Calculated properties

AbBcA BaCcB → AbBcA CbAaC sliding pathway of bilayer α-In₂Se₃ with its four-coordinate sides on the outside, out-of-plane pressure of 1 GPa, stacking labeled bottom to top, anions in uppercase by DFT-LDA (remark: not checked against measurements; a layer's own planes slip at some shifts, so it may keep its form only by symmetry) => lattice constant (fixed at the lone layer's) 3.982 Å, change in the electrostatic potential step (vacuum above minus below) -102.3 mV, switchable 2D polarization (half the magnitude of the change in the vertical dipole per area) 0.453 pC/m, peak interlayer shear stress 596 MPa
5-layer stack of WSe2 in AbA BcB CaC BcB CaC stacking, stacking sequence read from the bottom up, capital letters denote anions by rev-vdW-DF2 (remark: not checked against measurements) => lattice constant (fixed at the lone layer's) 3.299 Å, interlayer binding energy (per interface) 22.47 meV/Å², electrostatic potential step (vacuum above minus below) -106.7 mV, out-of-plane 2D polarization (positive upward) -0.945 pC/m
a 5-layer stack of MoS2 in AbA BcB AbA BcB CaC stacking, sites lettered from the bottom, anions in capitals by r2SCAN+rVV10 => lattice constant (fixed at the lone layer's) 3.171 Å, electrostatic potential step (vacuum above minus below) -110.8 mV, out-of-plane 2D polarization (positive upward) -0.981 pC/m
4-layer stack of InSe in AbbA CaaC AccA CbbC stacking, stacking sequence read from the bottom up, capital letters denote anions by DFT-LDA (remark: not checked against measurements) => lattice constant (fixed at the lone layer's) 3.951 Å, electrostatic potential step (vacuum above minus below) 0.0 mV, out-of-plane 2D polarization (positive upward) 0.000 pC/m
a parallel bilayer of H-MoTe2 sliding from AbA BcB to AbA CaC stacking, under a vertical pressure of 8 GPa, sites lettered from the bottom, anions in capitals by DFT-LDA (remark: not checked against measurements) => lattice constant (fixed at the lone layer's) 3.465 Å, change in the electrostatic potential step (vacuum above minus below) 275.9 mV, switchable 2D polarization (half the magnitude of the change in the vertical dipole per area) 1.222 pC/m, sliding barrier 104.22 meV per unit cell, sliding barrier per area 10.025 meV/Å², peak interlayer shear stress 2500 MPa
AP-stacked bilayer ZrSe₂ along the sliding path from AbC AcB to AbC BaC, -4% equibiaxial strain, bottom-up stacking notation, uppercase anions by r2SCAN+rVV10 (remark: not checked against measurements) => lattice constant (fixed at the lone layer's with this strain) 3.640 Å, change in the electrostatic potential step (vacuum above minus below) -179.8 mV, switchable 2D polarization (half the magnitude of the change in the vertical dipole per area) 0.796 pC/m, interlayer binding energy 18.42 meV/Å², sliding barrier 12.15 meV per unit cell, sliding barrier per area 1.059 meV/Å²
4-layer stack of MoSi2N4 in AbBcBbA BcCaCcB AbBcBbA BcCaCcB stacking, stacking sequence read from the bottom up, capital letters denote anions by DFT-LDA (remark: not checked against measurements) => lattice constant (fixed at the lone layer's) 2.878 Å, electrostatic potential step (vacuum above minus below) 135.3 mV, out-of-plane 2D polarization (positive upward) 1.198 pC/m
a CuInP2S6-type monolayer of CuInP2S6, at +2% biaxial strain, relaxed from a polar start, dipole pointing up by r²SCAN (remark: not checked against measurements) => lattice constant 6.237 Å, thickness between its outer atomic planes 3.34 Å, out-of-plane 2D polarization (positive upward) 4.550 pC/m, electrostatic potential step (vacuum above minus below) 0.514 V, mean in-plane 2D stress (positive if tensile) 1.68 N/m
AP-stacked bilayer SnS₂ along the sliding path from AbC AcB to AbC BaC, out-of-plane pressure of 2 GPa, stacking labeled bottom to top, anions in uppercase by r2SCAN+rVV10 (remark: not checked against measurements) => lattice constant (fixed at the lone layer's) 3.655 Å, change in the electrostatic potential step (vacuum above minus below) -46.7 mV, switchable 2D polarization (half the magnitude of the change in the vertical dipole per area) 0.207 pC/m, sliding barrier 34.31 meV per unit cell, sliding barrier per area 2.965 meV/Å², peak interlayer shear stress 705 MPa
an antiparallel bilayer of PtSe2 sliding from AbC AcB to AbC BaC stacking, at -2% biaxial strain, sites lettered from the bottom, anions in capitals by DFT-LDA (remark: not checked against measurements) => lattice constant (fixed at the lone layer's with this strain) 3.605 Å, change in the electrostatic potential step (vacuum above minus below) -217.6 mV, switchable 2D polarization (half the magnitude of the change in the vertical dipole per area) 0.963 pC/m, sliding barrier 33.43 meV per unit cell, sliding barrier per area 2.970 meV/Å², peak interlayer shear stress 734 MPa
antiparallel bilayer of ZrSe2 on GaSe sliding from AbbA BaC to AbbA CbA stacking, stacking notation starts at the bottom, capitals mark anions, common in-plane lattice imposed on the layers by DFT-LDA (remark: not checked against measurements) => lattice constant 3.708 Å, change in the electrostatic potential step (vacuum above minus below) -77.3 mV, switchable 2D polarization (half the magnitude of the change in the vertical dipole per area) 0.342 pC/m, sliding barrier (out of AbbA CbA stacking) 35.52 meV per unit cell, sliding barrier per area (out of AbbA CbA stacking) 2.983 meV/Å², sliding barrier (out of AbbA BaC stacking) 3.93 meV per unit cell
parallel bilayer of boron phosphide on MoS2 sliding from AbA Bc to AbA Ca stacking, stacking notation starts at the bottom, capitals mark anions, common in-plane lattice imposed on the layers by optB86b-vdW (remark: not checked against measurements) => lattice constant 3.187 Å